Relaxed structures from a DFT study of a free-standing (001) film of 6 cation layers cut from polar orthorhombic (Pca21) ZrO2; polar axis c, 1×2 cell, with 2 × (OH⁻ added on the positive face and H⁺ added on the negative face), doped with 2 Gd for Zr and 1 O vacancy per 53 Å² cell

They can include metastable forms, forms that only their symmetry keeps from distorting, and reference structures, such as a clean host or a free molecule. Many lattices were held, and may come from another functional. Learned potentials proposed many of the starting structures, and made any amorphous part.

A film (2 Gd, 4 H, 49 O and 22 Zr atoms), relaxed in r2SCAN+rVV10:
77
Lattice="5.0622 0 0 0 10.5463 0 0 0 30.6" pbc="T T F"
H 1.511 1.842 6.981
O 2.122 1.199 7.37
O 2.675 4.077 7.433
H 3.433 4.701 7.395
O 4.644 5.922 8.069
O 0.56 8.559 8.154
O 0.247 3.132 8.298
O 4.37 0.494 8.663
Zr 3.517 2.361 8.683
Zr 1.146 4.844 8.735
Zr 1.14 10.393 8.763
Zr 4.037 7.649 8.884
O 2.34 6.438 9.736
O 2.744 9.118 9.751
O 2.155 1.222 9.993
O 2.657 3.775 9.986
O 0.364 4.559 10.681
O 4.693 7.152 10.679
O 0.424 9.771 10.73
O 4.508 1.997 10.813
Zr 3.694 0.134 11.12
Zr 3.607 5.283 11.213
Zr 1.476 8.003 11.15
Zr 1.278 2.694 11.296
O 2.321 6.548 12.395
O 2.794 9.172 12.376
O 2.292 1.247 12.489
O 2.698 3.918 12.506
O 4.654 0.525 13.138
O 4.635 5.8 13.107
O 0.458 8.42 13.124
O 0.387 3.184 13.196
Zr 3.691 2.318 13.74
Zr 3.747 7.629 13.707
Zr 1.358 10.244 13.708
Zr 1.312 5.001 13.77
O 2.321 1.116 15.011
O 2.734 3.751 15.024
O 2.334 6.406 14.963
O 2.759 9.032 14.965
O 4.686 1.837 15.625
O 4.684 7.113 15.608
O 0.417 9.753 15.643
O 0.384 4.488 15.655
Zr 3.743 0.058 16.239
Zr 1.361 7.939 16.238
Zr 1.359 2.692 16.281
Zr 3.668 5.301 16.275
O 2.373 1.27 17.529
O 2.306 6.549 17.485
O 2.772 9.179 17.502
O 2.691 3.911 17.571
O 4.661 5.844 18.112
O 4.705 0.525 18.196
O 0.331 3.157 18.17
O 0.397 8.494 18.229
Zr 1.451 10.312 18.696
Zr 1.273 4.932 18.826
Zr 3.691 7.613 18.754
Zr 3.703 2.309 18.936
O 2.297 6.372 19.946
O 2.2 1.084 20.062
O 2.736 3.804 20.117
O 2.626 8.996 20.097
O 4.638 7.122 20.62
O 4.575 1.752 20.771
O 0.298 4.561 20.759
Zr 3.549 5.395 21.276
Zr 1.341 7.818 21.293
Gd 1.402 2.649 21.515
Gd 3.631 10.503 21.533
O 0.558 9.541 21.918
O 2.504 6.808 22.485
O 2.928 4.038 22.773
O 2.227 1.002 22.95
H 1.542 0.307 22.993
H 2.718 4.444 23.619

A film (2 Gd, 4 H, 49 O and 22 Zr atoms), relaxed in r2SCAN+rVV10:
77
Lattice="5.0622 0 0 0 10.5463 0 0 0 30.7" pbc="T T F"
H 1.593 1.916 6.988
O 2.205 1.274 7.378
O 2.762 4.152 7.44
H 3.519 4.776 7.403
O 4.728 6.001 8.081
O 0.648 8.635 8.161
O 0.331 3.209 8.301
O 4.454 0.567 8.664
Zr 3.601 2.435 8.69
Zr 1.231 4.919 8.741
Zr 1.224 10.469 8.771
Zr 4.127 7.729 8.896
O 2.426 6.515 9.75
O 2.828 9.194 9.763
O 2.239 1.297 10
O 2.74 3.85 9.994
O 0.445 4.634 10.682
O 4.78 7.233 10.693
O 0.506 9.842 10.741
O 4.593 2.07 10.81
Zr 3.776 0.209 11.131
Zr 3.69 5.362 11.221
Zr 1.568 8.08 11.162
Zr 1.357 2.771 11.3
O 2.408 6.626 12.411
O 2.879 9.251 12.39
O 2.37 1.324 12.493
O 2.778 3.997 12.518
O 4.733 0.601 13.138
O 4.729 5.887 13.095
O 0.461 3.264 13.194
O 0.559 8.495 13.159
Zr 3.853 7.698 13.71
Zr 1.43 10.339 13.723
Zr 3.756 2.403 13.756
Zr 1.389 5.068 13.78
O 2.377 1.193 15.008
O 2.443 6.476 14.977
O 2.852 9.108 14.966
O 2.794 3.835 15.055
O 4.75 1.901 15.586
O 0.417 4.592 15.632
O 4.778 7.199 15.636
O 0.485 9.796 15.719
Zr 1.51 7.98 16.164
Zr 3.791 0.146 16.257
Zr 1.392 2.803 16.284
Zr 3.74 5.399 16.368
O 2.406 1.396 17.51
O 2.321 6.672 17.525
O 2.702 4.032 17.619
O 2.727 9.251 17.562
O 4.741 0.637 18.076
O 0.306 3.29 18.086
O 4.697 6.011 18.195
Zr 1.433 10.434 18.726
Zr 3.703 2.435 18.879
Zr 1.252 4.969 18.99
Zr 3.614 7.661 18.952
O 0.359 8.688 18.969
O 2.287 1.16 20.036
O 2.178 6.511 20.066
O 2.722 3.763 20.159
O 2.663 9.192 20.243
O 4.709 1.685 20.588
O 0.336 4.495 20.772
O 4.479 7.167 20.826
Zr 1.095 8.091 21.149
Zr 3.657 0.168 21.405
Gd 1.43 2.583 21.59
Gd 3.475 5.345 21.564
O 0.292 9.719 21.905
O 2.073 7.08 22.69
O 2.736 1.102 22.75
O 2.603 3.961 23.102
H 1.968 7.204 23.635
H 2.934 3.295 23.712

A film (2 Gd, 4 H, 49 O and 22 Zr atoms), relaxed in r2SCAN+rVV10:
77
Lattice="5.0622 0 0 0 10.5463 0 0 0 30.7" pbc="T T F"
H 1.517 2.01 6.999
O 2.129 1.368 7.388
O 2.681 4.245 7.447
H 3.439 4.868 7.409
O 4.651 6.089 8.088
O 0.568 8.727 8.171
O 0.253 3.3 8.313
O 4.378 0.663 8.679
Zr 3.524 2.529 8.699
Zr 1.147 0.015 8.781
Zr 1.154 5.01 8.753
Zr 4.045 7.817 8.901
O 2.348 6.606 9.754
O 2.752 9.287 9.77
O 2.163 1.39 10.013
O 2.664 3.941 9.999
O 0.373 4.724 10.701
O 4.702 7.32 10.695
O 0.431 9.941 10.746
O 4.517 2.165 10.834
Zr 3.701 0.303 11.14
Zr 3.616 5.45 11.228
Zr 1.485 8.173 11.168
Zr 1.288 2.859 11.317
O 2.33 6.716 12.415
O 2.803 9.341 12.396
O 2.301 1.414 12.512
O 2.707 4.083 12.513
O 4.641 5.965 13.124
O 0.465 8.591 13.127
O 4.663 0.697 13.16
O 0.402 3.346 13.232
Zr 3.76 7.799 13.723
Zr 1.358 10.408 13.728
Zr 3.699 2.485 13.766
Zr 1.332 5.175 13.783
O 2.323 1.276 15.032
O 2.75 3.93 15.014
O 2.345 6.582 14.991
O 2.759 9.202 14.987
O 4.713 7.283 15.594
O 4.66 2.006 15.703
O 0.407 4.66 15.67
O 0.399 9.925 15.663
Zr 3.705 0.187 16.29
Zr 1.365 2.849 16.267
Zr 3.712 5.508 16.263
Zr 1.384 8.125 16.282
O 2.749 4.073 17.515
O 2.354 6.718 17.543
O 2.744 9.342 17.535
O 2.316 1.435 17.563
O 4.704 6.007 18.125
O 0.4 3.334 18.183
O 0.389 8.637 18.178
O 4.632 0.706 18.313
Zr 3.703 2.558 18.769
Zr 1.367 5.187 18.793
Zr 1.37 10.402 18.794
Zr 3.758 7.727 18.915
O 2.751 3.93 19.99
O 2.798 9.279 20.046
O 2.274 1.325 20.128
O 2.279 6.555 20.082
O 0.398 4.648 20.639
O 0.434 9.979 20.724
O 4.581 7.325 20.805
O 4.583 2.041 20.93
Zr 3.767 0.203 21.112
Zr 1.364 2.975 21.188
Gd 3.553 5.36 21.535
Gd 1.445 8.086 21.466
O 2.297 3.692 22.673
O 2.866 9.922 22.756
O 2.303 6.704 23.029
H 1.946 6.047 23.635
H 3.012 9.866 23.701

A film (2 Gd, 4 H, 49 O and 22 Zr atoms), relaxed in r2SCAN+rVV10:
77
Lattice="5.0622 0 0 0 10.5463 0 0 0 30.7" pbc="T T F"
H 1.621 1.967 6.992
O 2.22 1.332 7.41
H 3.513 4.849 7.444
O 2.756 4.224 7.485
O 4.726 6.069 8.09
O 0.639 8.702 8.263
O 0.335 3.276 8.362
O 4.451 0.635 8.735
Zr 3.596 2.517 8.74
Zr 1.23 0.007 8.82
Zr 1.221 4.997 8.784
Zr 4.098 7.776 8.931
O 2.411 6.585 9.79
O 2.832 9.269 9.798
O 2.234 1.391 10.025
O 2.737 3.939 10.042
O 0.425 4.727 10.726
O 4.757 7.306 10.73
O 4.591 2.141 10.846
O 0.551 9.965 10.829
Zr 3.788 0.283 11.14
Zr 1.535 8.14 11.195
Zr 1.343 2.877 11.338
Zr 3.668 5.434 11.309
O 2.374 6.714 12.447
O 2.874 9.314 12.411
O 2.392 1.404 12.487
O 2.745 4.075 12.571
O 4.696 0.626 13.231
O 0.406 3.33 13.211
O 4.675 5.977 13.227
O 0.47 8.61 13.182
Zr 1.469 10.438 13.602
Zr 3.744 2.447 13.847
Zr 3.769 7.784 13.791
Zr 1.37 5.123 13.882
O 2.195 1.243 15.022
O 2.323 6.609 15.031
O 2.54 9.179 15.03
O 2.751 3.798 15.074
O 4.694 1.919 15.667
O 0.526 4.622 15.71
O 4.683 7.571 15.728
Zr 1.349 2.764 16.315
Gd 3.639 0.062 16.424
Gd 3.668 5.422 16.421
Zr 1.422 8.046 16.424
O 0.602 9.913 17.064
O 2.408 1.383 17.782
O 2.53 3.977 17.754
O 2.04 6.632 17.753
O 2.812 9.087 17.953
O 0.106 3.268 18.074
O 4.52 6.082 18.453
Zr 1.085 4.979 18.904
Zr 1.335 10.335 19.008
Zr 3.543 2.617 19.086
Zr 3.457 7.611 19.257
O 0.194 8.647 19.536
O 4.67 0.846 19.637
O 2.294 3.821 20.238
O 2.019 6.355 20.281
O 2.205 1.297 20.36
O 2.482 9.178 20.588
O 4.827 4.049 20.654
O 4.382 6.82 21.196
Zr 3.727 0.253 21.548
Zr 3.201 5.166 21.546
Zr 0.908 7.994 21.475
Zr 1.234 2.618 21.705
O 4.595 1.855 22.284
O 4.966 9.439 22.313
O 2.209 3.957 22.807
O 2.066 6.775 22.809
O 2.19 0.933 22.868
H 2.542 1.246 23.708
H 1.798 6.466 23.678

A film (2 Gd, 4 H, 49 O and 22 Zr atoms), relaxed in r2SCAN+rVV10:
77
Lattice="5.0622 0 0 0 10.5463 0 0 0 30.8" pbc="T T F"
H 1.653 1.956 6.98
O 2.254 1.319 7.393
H 3.549 4.831 7.416
O 2.792 4.206 7.459
O 4.764 6.057 8.07
O 0.675 8.696 8.235
O 0.369 3.26 8.335
O 4.485 0.62 8.725
Zr 3.631 2.502 8.721
Zr 1.258 4.979 8.759
Zr 1.265 10.542 8.806
Zr 4.135 7.768 8.902
O 2.448 6.574 9.768
O 2.866 9.257 9.781
O 2.269 1.378 10.01
O 2.772 3.923 10.017
O 0.462 4.709 10.696
O 4.798 7.301 10.698
O 4.624 2.129 10.835
O 0.587 9.953 10.819
Zr 3.823 0.269 11.129
Zr 1.577 8.131 11.178
Zr 1.376 2.862 11.321
Zr 3.71 5.429 11.273
O 2.41 6.701 12.429
O 2.917 9.302 12.395
O 2.427 1.39 12.469
O 2.783 4.063 12.544
O 4.728 5.97 13.137
O 4.735 0.63 13.242
O 0.445 3.316 13.205
O 0.52 8.596 13.182
Zr 1.51 10.423 13.598
Zr 3.758 2.454 13.82
Zr 1.41 5.132 13.836
Zr 3.823 7.755 13.774
O 2.18 1.259 14.997
O 2.403 6.558 15.018
O 2.621 9.161 15.025
O 2.77 3.816 15.061
O 0.516 4.657 15.637
O 4.652 1.977 15.686
O 4.754 7.432 15.659
Zr 1.315 2.83 16.248
Zr 1.468 7.98 16.338
Gd 3.643 0.132 16.468
Gd 3.721 5.401 16.489
O 0.55 9.719 16.927
O 2.167 1.447 17.66
O 2.438 4.005 17.741
O 2.086 6.652 17.796
O 2.715 9.139 17.993
O 5.033 3.589 18.123
O 4.558 0.898 18.549
O 4.605 6.345 18.52
Zr 1.182 10.404 18.834
Zr 3.465 2.541 18.906
Zr 1.093 5.097 18.968
Zr 3.365 7.702 19.327
O 4.866 9.182 19.954
O 2.157 1.266 20.197
O 2.441 3.874 20.234
O 1.988 6.464 20.367
O 2.278 9.177 20.639
O 5.042 4.364 20.962
O 4.634 1.719 21.165
O 4.307 6.998 21.256
Zr 3.667 0.02 21.41
Zr 1.316 2.701 21.539
Zr 3.251 5.234 21.607
Zr 0.802 8.109 21.665
O 4.828 9.507 22.625
O 2.251 1.004 22.727
O 2.336 3.927 22.802
O 1.988 6.848 22.916
H 2.461 1.173 23.65
H 1.801 6.581 23.82

A film (2 Gd, 4 H, 49 O and 22 Zr atoms), relaxed in r2SCAN+rVV10:
77
Lattice="5.0622 0 0 0 10.5463 0 0 0 31.2" pbc="T T F"
H 1.908 1.581 6.999
O 2.194 1.314 7.878
H 3.253 5.049 7.899
O 2.504 4.448 8.068
O 0.048 9.177 8.155
O 4.888 6.324 8.413
O 0.021 3.543 8.712
Zr 3.369 2.704 9.111
Zr 1.084 10.471 9.159
Zr 4.167 7.871 9.434
Zr 0.993 5.117 9.485
O 4.602 1.102 9.695
O 2.582 9.251 10.023
O 2.586 6.584 10.326
O 2.242 1.382 10.528
O 2.646 3.9 10.617
O 0.086 9.288 10.73
O 0.029 6.727 10.959
O 0.19 4.155 11.298
Zr 3.736 0.218 11.477
Zr 1.522 8.063 11.697
Zr 3.668 5.377 11.878
Zr 1.445 2.71 12.044
O 0.319 0.973 12.384
O 2.87 9.332 12.681
O 2.309 6.58 12.971
O 2.782 1.362 13.086
O 2.744 3.968 13.174
O 0.537 8.701 13.378
O 4.74 5.88 13.668
O 0.463 3.178 13.964
Zr 1.349 10.526 14.095
Gd 3.755 7.882 14.326
Zr 1.377 5.117 14.435
Zr 3.773 2.404 14.642
O 4.598 0.276 14.829
O 2.097 1.367 15.601
O 2.292 9.204 15.557
O 2.764 3.924 15.712
O 2.341 6.507 15.682
O 0.369 4.693 16.347
O 4.659 7.465 16.452
O 4.553 2.124 16.633
Gd 3.675 0.028 16.883
Zr 1.336 2.821 16.949
Zr 3.664 5.504 16.98
Zr 1.405 8.079 17.047
O 0.593 9.896 17.656
O 2.676 4.066 18.236
O 2.372 1.388 18.282
O 2.226 6.623 18.285
O 2.859 9.103 18.466
O 0.341 3.278 18.915
O 4.629 6.04 18.914
Zr 3.603 2.524 19.474
Zr 1.242 5.066 19.534
Zr 1.404 10.365 19.526
Zr 3.617 7.676 19.759
O 4.66 0.753 20.028
O 0.405 8.577 19.983
O 2.7 3.885 20.76
O 2.226 6.441 20.826
O 2.262 1.379 20.859
O 2.646 9.255 21.086
O 0.241 4.453 21.448
O 4.504 7.031 21.733
Zr 3.853 0.348 22.022
Zr 1.106 8.066 21.996
Zr 3.487 5.277 22.11
Zr 1.486 2.804 22.225
O 4.771 2.015 22.518
O 0.142 9.619 22.721
O 2.414 1.123 23.419
O 2.534 4.073 23.377
O 2.238 6.886 23.363
H 2.847 1.5 24.193
H 1.944 6.518 24.201

A film (2 Gd, 4 H, 49 O and 22 Zr atoms), relaxed in r2SCAN+rVV10:
77
Lattice="5.0622 0 0 0 10.5463 0 0 0 30.6" pbc="T T F"
H 1.63 2.002 6.979
O 2.233 1.363 7.385
H 3.527 4.878 7.423
O 2.77 4.252 7.464
O 4.738 6.094 8.07
O 0.649 8.732 8.225
O 0.347 3.302 8.319
O 4.467 0.663 8.715
Zr 3.612 2.545 8.715
Zr 1.246 0.032 8.791
Zr 1.232 5.018 8.76
Zr 4.113 7.808 8.901
O 2.421 6.614 9.766
O 2.84 9.295 9.754
O 2.248 1.413 10.003
O 2.748 3.96 10.02
O 0.438 4.747 10.699
O 4.766 7.338 10.704
O 4.611 2.177 10.815
O 0.559 9.979 10.801
Zr 3.809 0.317 11.115
Zr 1.553 8.163 11.155
Zr 1.365 2.894 11.32
Zr 3.685 5.463 11.28
O 2.361 6.734 12.427
O 2.874 9.345 12.353
O 2.421 1.438 12.465
O 2.762 4.104 12.553
O 4.727 0.679 13.197
O 0.437 3.358 13.204
O 4.692 5.996 13.154
O 0.472 8.644 13.22
Zr 1.508 10.458 13.577
Zr 3.771 2.483 13.836
Zr 1.367 5.162 13.823
Zr 3.76 7.806 13.78
O 2.612 9.244 14.95
O 2.238 1.312 14.993
O 2.374 6.499 15.006
O 2.777 3.907 15.092
O 4.743 1.991 15.626
O 0.433 4.687 15.739
O 4.531 7.429 15.68
Zr 1.413 2.776 16.313
Zr 3.703 5.508 16.32
Gd 3.684 0.11 16.387
Gd 1.384 8.07 16.474
O 0.646 10.16 17.125
O 2.778 4.062 17.642
O 2.357 6.556 17.709
O 2.558 1.458 17.765
O 2.935 9.163 17.994
O 0.323 3.247 18.087
O 4.755 6.169 18.169
Zr 1.271 5.037 18.736
Zr 1.465 10.413 19
Zr 3.704 2.66 19.117
Zr 3.602 7.624 19.193
O 0.346 8.648 19.447
O 4.916 0.973 19.828
O 2.283 3.827 20.133
O 2.118 6.363 20.192
O 2.449 1.333 20.323
O 4.779 3.929 20.649
O 2.617 9.154 20.602
O 4.497 6.76 21.051
Zr 1.019 7.959 21.384
Zr 3.223 5.116 21.481
Zr 3.801 0.249 21.627
Zr 1.237 2.534 21.637
O 0.088 9.428 22.293
O 4.657 1.803 22.438
O 2.208 3.899 22.69
O 2.165 6.739 22.731
O 2.14 0.786 22.796
H 1.414 0.155 22.948
H 1.913 6.477 23.621

A film (2 Gd, 4 H, 49 O and 22 Zr atoms), relaxed in r2SCAN+rVV10:
77
Lattice="5.0622 0 0 0 10.5463 0 0 0 31" pbc="T T F"
H 4.33 6.03 7.001
O 2.107 1.653 7.921
H 1.382 2.33 7.87
O 4.484 6.363 7.887
O 1.725 8.841 8.195
O 0.131 3.396 8.36
O 4.437 0.293 8.624
Gd 3.859 8.258 9.001
Zr 3.806 2.253 9.097
Zr 1.33 10.489 9.109
Gd 1.014 5.308 9.204
O 2.744 3.876 10.152
O 2.512 6.663 10.243
O 2.373 1.243 10.466
O 2.66 9.313 10.516
O 4.984 6.936 10.594
O 0.198 9.585 10.769
O 4.817 1.813 10.933
O 0.333 4.455 11.111
Zr 3.668 5.447 11.523
Zr 1.406 8.028 11.545
Zr 1.448 2.784 11.598
Zr 3.736 0.134 11.671
O 2.782 3.999 12.832
O 2.365 6.618 12.841
O 2.375 1.363 12.944
O 2.771 9.25 12.974
O 4.735 5.956 13.398
O 0.374 8.564 13.407
O 4.755 0.644 13.503
O 0.436 3.259 13.559
Zr 1.36 5.063 14.11
Zr 3.749 7.693 14.144
Zr 3.755 2.429 14.171
Zr 1.393 10.321 14.181
O 2.76 3.829 15.418
O 2.371 6.436 15.407
O 2.373 1.174 15.461
O 2.781 9.077 15.514
O 4.722 1.89 16.033
O 4.756 7.131 15.954
O 0.396 9.798 15.998
O 0.393 4.548 16.052
Zr 3.746 0.1 16.706
Zr 1.382 2.756 16.674
Zr 3.718 5.407 16.695
Zr 1.374 7.991 16.686
O 2.37 1.368 17.972
O 2.748 3.995 17.965
O 2.367 6.65 17.986
O 2.774 9.285 18.141
O 0.34 8.51 18.393
O 4.767 0.702 18.494
O 0.369 3.29 18.578
O 4.684 5.974 18.622
Zr 3.729 2.392 19.202
Zr 1.335 5.091 19.194
Zr 1.333 10.305 19.227
Zr 3.763 7.756 19.387
O 2.676 3.786 20.446
O 2.345 1.178 20.505
O 2.277 6.38 20.509
O 4.968 9.488 20.542
O 2.455 9.114 20.88
O 4.774 1.679 21.242
O 0.202 4.363 21.23
O 4.621 7.014 21.249
Zr 1.478 2.744 21.75
Zr 3.781 0.022 21.81
Zr 3.457 5.258 21.763
Zr 0.943 8.199 21.969
O 2.291 1.08 23.049
O 2.516 3.978 22.981
O 2.258 6.897 23.075
O 4.907 9.43 23.078
H 2.353 1.214 23.998
H 2.157 6.652 23.999

A film (2 Gd, 4 H, 49 O and 22 Zr atoms), relaxed in r2SCAN+rVV10:
77
Lattice="5.0622 0 0 0 10.5463 0 0 0 31" pbc="T T F"
H 4.363 6.082 6.989
O 2.104 1.656 7.933
H 1.378 2.333 7.884
O 4.501 6.379 7.891
O 1.738 8.854 8.194
O 0.129 3.395 8.373
O 4.435 0.294 8.63
Gd 3.856 8.263 9.013
Zr 3.805 2.251 9.108
Zr 1.328 10.491 9.119
Gd 1.01 5.305 9.215
O 2.741 3.876 10.165
O 2.508 6.662 10.252
O 2.373 1.242 10.477
O 2.647 9.313 10.528
O 4.98 6.928 10.606
O 0.186 9.572 10.769
O 4.818 1.805 10.942
O 0.328 4.449 11.122
Zr 3.664 5.443 11.534
Zr 1.446 2.781 11.61
Zr 1.399 8.023 11.556
Zr 3.733 0.129 11.68
O 2.78 3.994 12.845
O 2.361 6.612 12.852
O 2.371 1.356 12.954
O 2.768 9.244 12.985
O 4.732 5.952 13.41
O 0.369 8.56 13.414
O 4.752 0.638 13.511
O 0.434 3.253 13.571
Zr 1.356 5.057 14.123
Zr 3.752 2.423 14.18
Zr 3.745 7.688 14.155
Zr 1.391 10.315 14.192
O 2.758 3.823 15.43
O 2.369 6.431 15.419
O 2.371 1.168 15.472
O 2.778 9.071 15.525
O 4.719 1.884 16.042
O 4.755 7.127 15.964
O 0.392 9.793 16.008
O 0.391 4.543 16.063
Zr 3.743 0.096 16.718
Zr 1.38 2.75 16.683
Zr 3.716 5.403 16.707
Zr 1.371 7.987 16.697
O 2.368 1.365 17.983
O 2.745 3.992 17.976
O 2.365 6.647 17.997
O 2.772 9.282 18.153
O 0.338 8.507 18.405
O 4.766 0.699 18.505
O 0.367 3.287 18.588
O 4.683 5.972 18.632
Zr 3.727 2.39 19.213
Zr 1.333 5.088 19.204
Zr 1.331 10.303 19.239
Zr 3.761 7.754 19.399
O 2.344 1.176 20.517
O 2.676 3.784 20.457
O 2.277 6.377 20.519
O 4.966 9.486 20.554
O 2.454 9.112 20.893
O 0.202 4.361 21.239
O 4.773 1.678 21.254
O 4.62 7.013 21.262
Zr 3.78 0.021 21.822
Zr 1.477 2.743 21.76
Zr 3.456 5.257 21.772
Zr 0.942 8.199 21.982
O 2.515 3.978 22.991
O 2.29 1.079 23.061
O 2.257 6.894 23.086
O 4.907 9.43 23.09
H 2.349 1.21 24.011
H 2.149 6.639 24.006

A film (2 Gd, 4 H, 49 O and 22 Zr atoms), relaxed in r2SCAN+rVV10:
77
Lattice="5.0622 0 0 0 10.5463 0 0 0 30.4" pbc="T T F"
H 3.535 0.085 6.979
O 2.85 4.735 7.238
O 2.978 0.834 7.258
H 3.574 5.4 7.28
O 4.82 9.283 7.573
O 0.704 3.181 7.96
O 4.844 6.333 8.029
Gd 3.609 2.754 8.26
Gd 1.103 0.243 8.496
Zr 1.222 5.045 8.519
Zr 4.084 8.055 8.867
O 2.355 6.672 9.629
O 2.562 9.33 9.619
O 2.424 1.455 9.846
O 2.643 4.019 9.839
O 4.913 1.646 10.062
O 0.086 9.54 10.203
O 0.233 4.506 10.39
O 4.724 7.161 10.669
Zr 3.648 0.247 10.971
Zr 1.323 2.806 10.998
Zr 3.611 5.438 11.037
Zr 1.436 8.1 11.032
O 2.314 1.379 12.328
O 2.698 4.004 12.34
O 2.273 6.631 12.296
O 2.735 9.292 12.261
O 4.717 0.699 12.795
O 0.335 3.291 12.91
O 4.622 5.885 13.005
O 0.401 8.592 12.955
Zr 3.677 2.459 13.582
Zr 1.311 5.073 13.594
Zr 3.735 7.707 13.551
Zr 1.338 10.378 13.57
O 2.323 6.482 14.845
O 2.335 1.206 14.865
O 2.702 3.844 14.878
O 2.765 9.126 14.867
O 4.695 1.913 15.406
O 4.701 7.186 15.409
O 0.383 9.865 15.424
O 0.354 4.566 15.518
Zr 3.712 0.134 16.11
Zr 1.335 2.772 16.124
Zr 3.674 5.448 16.124
Zr 1.345 8.042 16.077
O 2.348 1.394 17.388
O 2.716 4.028 17.403
O 2.321 6.688 17.405
O 2.741 9.315 17.526
O 0.311 8.543 17.806
O 4.74 0.745 17.895
O 0.339 3.314 18.021
O 4.639 6.004 18.05
Zr 3.691 2.424 18.636
Zr 1.3 5.129 18.614
Zr 1.296 10.33 18.628
Zr 3.728 7.788 18.795
O 2.298 1.211 19.92
O 2.635 3.822 19.875
O 2.236 6.414 19.932
O 4.929 9.53 19.95
O 2.417 9.146 20.279
O 4.726 1.719 20.657
O 0.158 4.4 20.664
O 4.58 7.053 20.662
Zr 3.737 0.057 21.22
Zr 1.434 2.783 21.172
Zr 3.415 5.293 21.188
Zr 0.904 8.236 21.376
O 2.473 4.014 22.406
O 2.25 1.113 22.465
O 2.218 6.941 22.492
O 4.865 9.466 22.486
H 2.318 1.246 23.415
H 2.122 6.713 23.421

A film (2 Gd, 4 H, 49 O and 22 Zr atoms), relaxed in r2SCAN+rVV10:
77
Lattice="5.0622 0 0 0 10.5463 0 0 0 30.5" pbc="T T F"
H 3.551 0.128 7.025
O 3 0.876 7.316
O 2.864 4.778 7.29
H 3.589 5.442 7.331
O 4.842 9.317 7.627
O 0.721 3.224 8.014
O 4.856 6.372 8.079
Gd 3.626 2.797 8.314
Gd 1.118 0.284 8.55
Zr 1.238 5.09 8.571
Zr 4.098 8.093 8.921
O 2.369 6.714 9.681
O 2.577 9.372 9.672
O 2.439 1.497 9.899
O 2.657 4.062 9.892
O 4.927 1.687 10.116
O 0.1 9.58 10.257
O 0.246 4.546 10.441
O 4.739 7.2 10.72
Zr 3.661 0.288 11.024
Zr 1.337 2.848 11.049
Zr 3.625 5.478 11.091
Zr 1.451 8.143 11.085
O 2.286 6.671 12.349
O 2.75 9.331 12.314
O 2.325 1.417 12.38
O 2.712 4.042 12.393
O 4.729 0.737 12.85
O 0.347 3.33 12.962
O 0.414 8.63 13.007
O 4.635 5.924 13.058
Zr 3.69 2.495 13.635
Zr 1.323 5.11 13.647
Zr 3.748 7.745 13.603
Zr 1.352 10.415 13.622
O 2.348 1.242 14.919
O 2.714 3.881 14.93
O 2.336 6.519 14.898
O 2.777 9.162 14.92
O 4.708 1.951 15.459
O 4.713 7.225 15.462
O 0.395 9.903 15.476
O 0.366 4.605 15.57
Zr 1.358 8.08 16.13
Zr 3.726 0.171 16.163
Zr 1.347 2.81 16.177
Zr 3.686 5.487 16.177
O 2.361 1.434 17.441
O 2.728 4.068 17.456
O 2.333 6.728 17.46
O 2.753 9.355 17.579
O 4.754 0.785 17.948
O 0.323 8.583 17.857
O 0.351 3.354 18.073
O 4.651 6.042 18.102
Zr 3.704 2.465 18.689
Zr 1.312 5.17 18.668
Zr 1.31 10.372 18.682
Zr 3.742 7.828 18.847
O 2.647 3.861 19.927
O 2.314 1.248 19.972
O 2.245 6.454 19.987
O 4.944 9.565 20.002
O 2.433 9.183 20.331
O 4.742 1.752 20.711
O 0.17 4.435 20.718
O 4.592 7.089 20.712
Zr 1.448 2.817 21.225
Zr 3.427 5.331 21.242
Zr 3.754 0.09 21.274
Zr 0.921 8.267 21.426
O 2.265 1.148 22.517
O 2.485 4.05 22.458
O 2.233 6.975 22.547
O 4.883 9.496 22.538
H 2.324 1.274 23.467
H 2.134 6.745 23.475
